Computed values

r²SCAN+SOC run on (101)-oriented tetragonal BiLa₂Te surface [I4₁/amd], 11.6 Å film finished: electronic DOS in a window of about ±0.2 eV centered on the Fermi energy = 0.443 states/eV per atom